First-principles data

Q: What does LDA give for W3Se4STe (P1, #1) (remark: doubtful: it includes the strain energy of another functional's geometry)?
A: The ΔH_mix relative to W3S5Te (Cm) and W3Se5Te (Cm) is 2.335 meV per atom.